DFT results

Crystal; Space group; Functional; Result
Mn2Pd9In; P4/mmm; r²SCAN; "elastic constant (C11) 200 GPa; elastic constant (C12) 143 GPa; elastic constant (C13) 143 GPa; elastic constant (C33) 196 GPa; elastic constant (C44) 78.0 GPa; elastic constant (C66) 75.5 GPa"
Sc2NbCo2; Immm; r²SCAN; "elastic constant (C44) 28.0 GPa; elastic constant (C55) 52.1 GPa; elastic constant (C66) 49.4 GPa"
CaY2Mg2; Cmcm; r²SCAN; "elastic constant (C44) 5.1 GPa; elastic constant (C55) 33.0 GPa; elastic constant (C66) 33.6 GPa"
K14Fe4O13; P21/c; r2SCAN+U; "elastic constant (C11) 79.4 GPa; elastic constant (C12) 31.1 GPa; elastic constant (C13) 26.1 GPa; elastic constant (C22) 82.5 GPa; elastic constant (C23) 28.2 GPa; elastic constant (C33) 77.3 GPa"
Fe4CoSi; P4/mmm; r²SCAN; "elastic constant (C11) 271 GPa; elastic constant (C12) 155 GPa; elastic constant (C13) 150 GPa; elastic constant (C33) 326 GPa; elastic constant (C44) 127 GPa; elastic constant (C66) 151 GPa"
Ba3Au4Si4; C2/m; r²SCAN; "elastic constant (C44) 29.4 GPa; elastic constant (C55) 32.8 GPa; elastic constant (C66) 32.3 GPa; elastic constant (C15) -0.8 GPa; elastic constant (C25) 2.5 GPa; elastic constant (C35) 9.6 GPa"
Rh2Pd4Pt5; C2/m; r²SCAN; "elastic constant (C11) 334 GPa; elastic constant (C12) 190 GPa; elastic constant (C13) 150 GPa; elastic constant (C22) 284 GPa; elastic constant (C23) 195 GPa; elastic constant (C33) 323 GPa"
Sr3Al2Sn2; Immm; r²SCAN; "elastic constant (C11) 98.1 GPa; elastic constant (C12) 15.8 GPa; elastic constant (C13) 20.6 GPa; elastic constant (C22) 65.9 GPa; elastic constant (C23) 18.8 GPa; elastic constant (C33) 83.8 GPa"
Ca2Cr2O7; P-1; r2SCAN+U; "elastic constant (C11) 184 GPa; elastic constant (C12) 47.2 GPa; elastic constant (C13) 62.7 GPa; elastic constant (C22) 160 GPa; elastic constant (C23) 42.0 GPa; elastic constant (C33) 139 GPa"
RbCdI3·H2O; Cc; r2SCAN+rVV10; "elastic constant (C11) 15.2 GPa; elastic constant (C12) 10.5 GPa; elastic constant (C13) 11.5 GPa; elastic constant (C22) 16.0 GPa; elastic constant (C23) 9.3 GPa; elastic constant (C33) 25.3 GPa"
soddyite (U2SiO8·2H2O); -; r²SCAN; "elastic constant (C11) 77.8 GPa; elastic constant (C12) 47.1 GPa; elastic constant (C13) 32.8 GPa; elastic constant (C22) 115 GPa; elastic constant (C23) 44.1 GPa; elastic constant (C33) 124 GPa"
BiMn2O5; Pbam; r2SCAN+U; "elastic constant (C11) 159 GPa; elastic constant (C12) 105 GPa; elastic constant (C13) 91.1 GPa; elastic constant (C22) 305 GPa; elastic constant (C23) 123 GPa; elastic constant (C33) 282 GPa"
Mg3Cr3O8; R-3m; r2SCAN+U; "elastic constant (C11) 321 GPa; elastic constant (C12) 129 GPa; elastic constant (C13) 102 GPa; elastic constant (C33) 303 GPa; elastic constant (C44) 67.0 GPa; elastic constant (C14) 24.4 GPa"
Mo2GaC; C2/m; r²SCAN; "elastic constant (C11) 353 GPa; elastic constant (C12) 119 GPa; elastic constant (C13) 165 GPa; elastic constant (C22) 326 GPa; elastic constant (C23) 104 GPa; elastic constant (C33) 368 GPa"
Sb3Te; R-3m; r2SCAN+rVV10; "elastic constant (C11) 86.8 GPa; elastic constant (C12) 39.1 GPa; elastic constant (C13) 55.2 GPa; elastic constant (C33) 72.2 GPa; elastic constant (C44) 38.6 GPa; elastic constant (C14) 22.1 GPa"
La7NiRh4; Cm; r²SCAN; "elastic constant (C44) 5.7 GPa; elastic constant (C55) 15.7 GPa; elastic constant (C66) 19.5 GPa; elastic constant (C15) -2.7 GPa; elastic constant (C25) -0.3 GPa; elastic constant (C35) 1.8 GPa"